formula	space group	case	method	remark	result
alpha-quartz SiO₂	-	N_O-Ge_Si, charge 0, spin 1/2, about C1 symmetry, nucleus: O with 2 Si at 1.61 Å, 2.67 Å from the atom with the most spin	r²SCAN on HSE06 geometries	-	CQ(¹⁷O) -4.95 MHz; Voronoi spin population of the atom 0.042 electrons
hexagonal ScPdGe	P-62m	at the r2SCAN equilibrium geometry	r²SCAN with spin–orbit coupling + Boltzmann transport with a constant mean free path	the same calculation in r2SCAN missed its lab check	weak-field ordinary Hall coefficient at 295 K with the magnetic field along the a axis 0.563 ×10⁻¹⁰ m³/C; ordinary weak-field Hall coefficient at 295 K with the field along the c axis (negative for electron-like carriers) 0.366 ×10⁻¹⁰ m³/C; 295 K ordinary Hall coeff. (low field, avg. over directions, − for electrons, + for holes) 0.497 ×10⁻¹⁰ m³/C
the gas-phase dissociation Rh(hfac)(C2H4)2⁻ → Rh(C2H4)2 + hfac⁻	-	hfac: hexafluoroacetylacetonato	ωB97M-V//ωB97X-D3(BJ)	not checked against measurements	D(0 K) 1.52 eV
elementary step cyclo[CH(O)CHCH₂CHCHCH]* + O* -> cyclo[CCH(O)CHCHCHCH₂]* + OH* on the Rh(211) surface	-	-	rev-vdW-DF2	-	TS C···H distance (bond cleavage) 1.51 Å; H-O bond length in the transition state (forming bond) 1.18 Å; magnitude of the TS imaginary frequency with the slab atoms held fixed 1473 cm⁻¹; net atomic Bader charges summed over the adsorbate in the transition state -1.14 e; zero-point energy correction to the forward activation energy -0.19 eV
the reaction HF* → F* + H* on Ru(0001) precovered with 9.8 O per nm²	-	1.02 nm² cell	harmonic transition-state theory on rev-vdW-DF2	this method missed its lab check on clean surfaces' barriers	log10 k_fwd (s⁻¹) at 200 °C 4.4; log10 k_fwd (s⁻¹) at 300 °C 5.9; log10 k_fwd (s⁻¹) at 400 °C 6.9; log10 kb (s⁻¹ per site, unit coverages) at 300 °C 7.2; log10 of the reactive sticking coefficient at 300 °C, neglecting site blocking by the layer -5.8
amorphous InGaZnO₄ with a low mass density of 5.53 g cm⁻³	-	O atom (bonded to 2 In, 1 Ga and 1 Zn; 2.94 Å from the defect) at an O vacancy (charge 0; the missing O was bonded to 2 In and 2 Zn; nearest metals In at 1.6 Å, In at 1.9 Å, Zn at 2.4 Å, Zn at 3.1 Å and Ga at 3.6 Å)	r2SCAN meta-GGA	not checked against measurements; a learned potential made the glass; with the core hole its sign may differ	initial-state O 1s binding energy relative to the average for oxygen in the defect-free film 0.43 eV; initial-state O 1s core-level binding energy shift relative to the same atom in the defect-free structure -0.02 eV
Pca2₁ Hf₀.₅Zr₀.₅O₂ with 6.25% La on cation sites, compensated by vacancies on 1.56% of O sites	-	(111) film, biaxial strain ε = 0%, one Hf₁₅Zr₁₅La₂O₆₃ quasirandom cell, lowest-lying unconstrained +P to −P path found, 32 f.u.	r2SCAN meta-GGA	not checked against measurements	ferroelectric switching energy barrier 46.6 meV per formula unit
gaseous SnH3Et	-	name: ethyltrihydridotin	ωB97M-V//ωB97X-D3(BJ)	-	carbon 2p content of the orbital vacated by vertical electron removal 52 %; hydrogen 1s content of the orbital vacated by vertical electron removal 22 %; tin 5p content of the orbital vacated by vertical electron removal 22 %; root-mean-square (RMS) radius of the orbital from which the electron is removed in vertical ionization 1.9 Å
cubic ZnTe	F-43m	anti-phase boundary on the (110) plane, after in-plane rigid-body translation from the ideal configuration	HSE06 on r²SCAN geometries	not checked against measurements	planar fault energy 1243 mJ/m²
Si(111) covered by 1 ML H (one per top Si atom)	-	etch step (*Si)SiI3 + I(g) → *Si• + SiI4(g) (I• breaking the last Si-Si back bond), 1.15 nm² surface cell	HSE06-D3(BJ)//r²SCAN+rVV10 with a ωB97M-V cluster correction	not checked against measurements; without the halogen atom's spin-orbit coupling	energy change of reaction, separated reactants to products after desorption 0.19 eV
amorphous HfO2 between TiN(001) electrodes with 5.2 more O per nm²	-	N atom (bonded to 6 Ti at 2.10 to 2.12 Å; 4.3 Å into the electrode from the electrode's outer plane) in a stack	LAK ΔSCF on r²SCAN geometries	atoms' shifts narrowly missed their lab check; one small model of the interface; the stack has a lower, rebuilt form	N 1s BE (vs. EF, calibrated to one measured line) 397.23 eV; N 1s core-level shift relative to the mean binding energy inside the electrode -0.01 eV
(210) slab in vacuum with 16 cation layers cleaved from bulk rock-salt MgO (space group Fm-3m)	-	clean slab	r²SCAN+rVV10	not checked against measurements	distance between cation planes 1 and 2, counting inward from the surface (average of top and bottom faces) 0.955 Å; distance between cation planes 2 and 3, counting inward from the surface (average of top and bottom faces) 0.731 Å; distance between cation planes 3 and 4, counting inward from the surface (average of top and bottom faces) 1.083 Å; distance between cation planes 4 and 5, counting inward from the surface (average of top and bottom faces) 0.909 Å; distance between cation planes 5 and 6, counting inward from the surface (average of top and bottom faces) 0.929 Å; distance between cation planes 6 and 7, counting inward from the surface (average of top and bottom faces) 0.942 Å
surface reaction CH₃OH_ads → CH₃_ads + OH_ads at the Al-terminated (001) surface of θ-CuAl₂	-	-	r²SCAN+rVV10//rev-vdW-DF2	not checked against measurements	reaction energy for separately adsorbed reactants and products -1.88 eV
amorphous Al2O3 with 7.2 OH per nm²	-	MoO2Cl2 adsorbed on a full inhibitor layer of CF3C2H4SH (bound by CF3C2H4SH + OH* → C3H4SF3* + H2O; 2.7 per nm²), less one molecule per cell,, 1.11 nm² cell	transition-state theory on HSE06-D3(BJ)//r²SCAN+rVV10	not checked against measurements; one patch of a glass that a learned potential made; the slab has a lower form; with estimated vibrations	Arrhenius E_des for intact molecular desorption at 400 °C 1.41 eV; log10 of the first-order rate constant for molecular desorption in s⁻¹ at 250 °C 3.7; log10 of the first-order rate constant for molecular desorption in s⁻¹ at 400 °C 6.7; log10 of the first-order rate constant for molecular desorption in s⁻¹ at 550 °C 8.6
gaseous Ni(OH)	-	name: hydroxonickel	binary-encounter-Bethe (BEB) theory on Hartree-Fock orbitals with an ωB97M-V threshold	not checked against measurements; Hartree-Fock's electronic state may differ from DFT's	total cross section for ionization by electron impact at 70 eV 4.95 Å²; total cross section for ionization by electron impact at 100 eV 5.01 Å²; total cross section for ionization by electron impact at 200 eV 4.40 Å²; total cross section for ionization by electron impact at 500 eV 2.93 Å²; total cross section for ionization by electron impact at 1000 eV 1.90 Å²
CH₂NH₂(ads) → CHNH₂(ads) + H(ads) on Ni-terminated δ-Ni₂Si(100) (axes b < a < c)	-	-	rev-vdW-DF2	-	TS C···H distance (bond cleavage) 1.75 Å; magnitude of the TS imaginary frequency with the slab atoms held fixed 584 cm⁻¹; net atomic Bader charges summed over the adsorbate in the transition state -0.12 e; zero-point energy correction to the forward activation energy -0.16 eV
tetragonal (P42/nmc) HfO2 with Al on 6.25% of the cation sites and compensating vacancies on 1.56% of the O sites	-	clamped to the polar phase's (111) plane at -1% biaxial strain, in its own lowest orientation, one quasi-random Hf30Al2O63 cell	r²SCAN+rVV10	this method missed its lab check; the tetragonal cell is distorted, and is tetragonal only on average	energy difference from the polar Pca2_1 film, E − E_film(Pca2_1) 12.7 meV per formula unit
formation of cyclo[CH₂CH₂CH₂CH₂CH₂CH]* and H* from cyclo[CH₂CH₂CH₂CH₂CH₂CH₂]* on the Si termination of tetragonal WSi₂(112)	-	-	r²SCAN+rVV10//rev-vdW-DF2	the same calculation in rev-vdW-DF2 missed its lab check	activation energy from the adsorbed reactant 1.28 eV; transition-state energy relative to the gas-phase reactant 0.80 eV
P21/c monoclinic phase of HfO₂ with Mg dopants at 3.12% of cation sites and charge-neutralizing O vacancies at 1.56% of sites	-	in-plane lattice fixed to the polar phase's (001) plane at -1% biaxial strain, most stable orientation of this phase, one Hf₃₁MgO₆₃ special quasirandom structure	DFT-LDA	not checked against measurements	energy difference from the polar Pca2_1 film, E − E_film(Pca2_1) -39.4 meV per formula unit
reaction 3 MoH2Cp2(g) + 2 Si2Cl6(g) → Mo3Si(s) + 3 SiCl4(g) + 6 CpH(g)	-	-	rev-vdW-DF2	this method missed its lab check, putting depositions too far uphill	ZPE-uncorrected reaction energy (electronic energies only) -0.79 eV; free energy of reaction, ΔGr, at 200 °C and a partial pressure of 1 bar for each gas -3.70 eV; free energy of reaction, ΔGr, at 300 °C and a partial pressure of 1 bar for each gas -4.33 eV; free energy of reaction, ΔGr, at 400 °C and a partial pressure of 1 bar for each gas -4.94 eV
free pair of neutral antimony and iridium atoms	-	lowest-energy state found, classical scattering from the repulsive branch, Sb incident on Ir at rest, as a function of laboratory energy	scalar-relativistic r²SCAN	not checked against measurements	stopping cross section due to elastic nuclear collisions at 163 eV 438 eV Å²; stopping cross section due to elastic nuclear collisions at 490 eV 872 eV Å²; stopping cross section due to elastic nuclear collisions at 1633 eV 1680 eV Å²; stopping cross section due to elastic nuclear collisions at 4900 eV 2840 eV Å²
amorphous-phase In₂O₃	-	In atom (bonded to 5 O; 3.22 Å from the defect) at an O vacancy holding one H (charge +1; as H on metal; the missing O was bonded to 3 In; nearest metals In at 2.0 Å, In at 2.2 Å, In at 2.5 Å, In at 3.2 Å and In at 3.7 Å)	HSE06 on r²SCAN geometries	such values missed their lab check, which had only other elements; a learned potential made the glass	¹¹⁵In nuclear quadrupole coupling constant (C_Q) 308 MHz
AlN(0001) with three NH₂ and one NH₃ per four surface Al atoms	-	MoOCl4 adsorbed, 1.00 nm² supercell	optB88-vdW//r²SCAN+rVV10	not checked against measurements; an electron probably moves on adsorption; the adsorbed molecule is an ion; the polar slab has an unscreened field	molecular adsorption energy (negative if bound) -1.00 eV
free-standing monolayer GaSe	-	-	dielectric-dependent range-separated hybrid r²SCAN	such values missed their lab check	EV relative to E_vac -6.79 eV
gas-phase dissociative electron attachment e⁻ + InH2(NEt2) → InH2 + NEt2⁻	-	-	ωB97M-V//ωB97X-D3(BJ)	not checked against measurements	thermochemical threshold at 0 K 1.99 eV
TiBr adsorbed on TiN(100) exposing both N and Ti atoms	-	-	RPBE//rev-vdW-DF2	the same calculation in rev-vdW-DF2 missed its lab check	formation energy, ΔE_form, using solid Ti, HBr gas and H₂ gas as references -0.17 eV
wurtzite Al0.67Sc0.33N with Lu on 2.08% of the cation sites	-	stress-free, one quasi-random Al31Sc16LuN48 cell, single domain	r²SCAN+rVV10	this method missed its lab check	piezo coefficient d33 24.3 pm/V; piezo coefficient d31 -8.8 pm/V; piezo coefficient d15 -2.3 pm/V; effective d33,f of a film clamped by its substrate, along c 12.62 pm/V
Al-terminated γ-TiAl(110) surface with one topmost-layer Al atom replaced by Cl	-	(hkl) based on the 4-atom cell, Cl displaced from the site after relaxation	rev-vdW-DF2	-	perpendicular height of chlorine measured from the outermost atoms of the clean surface 0.81 Å; displacement Δr of Cl from its nominal lattice site 2.19 Å; distance between Cl and the closest Al atom 2.37 Å; distance between Cl and the closest Ti atom 2.52 Å; QTAIM charge of Cl -0.84 e; largest atomic displacement in the host lattice 0.28 Å
substitutional W on Ti sites at the (011) twin boundary in C54 TiSi₂	-	0.88 solutes/nm², a < b < c setting	LAK + Landauer transport	the same calculation in r2SCAN missed its lab check on pure metals' clean boundaries; the solute hardly binds there; the solute's site lies off the boundary plane; may not be converged	impurity-induced excess boundary resistance (resistance × area) 0.136 fΩ m²; ASR (area-specific resistance) 0.950 fΩ m²; average reflection probability R 36.9 %; Landauer conductance divided by cross-sectional area 0.3884 ×10¹⁵ S/m²
amorphous form of AlOF	-	reaction Al(CH3)2* + F* → Al vacancy + AlF(CH3)2(g) at a top Al atom (originally bonded to 4 F and 2 O), after surface restructuring, in a cell of 1.39 nm²	ωB97M-V//r²SCAN+rVV10	not checked against measurements; a state may be metastable; one site of one small amorphous model	desorption energy (E_des) of the etch product 4.06 eV
gas-phase insertion reaction of SiF₂ with GeCl₄ giving GeCl₃SiClF₂	-	-	transition-state theory with Eckart tunneling on ωB97M-V//ωB97X-D3(BJ)	this method missed its lab check on rates; may be far slower at low pressure	log₁₀[k∞(100 °C)/(cm³ molec⁻¹ s⁻¹)] -22.4; log₁₀[k∞(200 °C)/(cm³ molec⁻¹ s⁻¹)] -20.7; log₁₀[k∞(300 °C)/(cm³ molec⁻¹ s⁻¹)] -19.5; log₁₀[k∞(400 °C)/(cm³ molec⁻¹ s⁻¹)] -18.7
gas-phase reaction GeCl2 → GeCl + Cl	-	-	a collision-limit estimate on CCSD(T)//PBE0-D3(BJ)	not checked against measurements	log10 of an upper bound on the high-pressure rate constant in s⁻¹ at 200 °C -26.8; log10 of an upper bound on the high-pressure rate constant in s⁻¹ at 300 °C -19.4; log10 of an upper bound on the high-pressure rate constant in s⁻¹ at 400 °C -14.1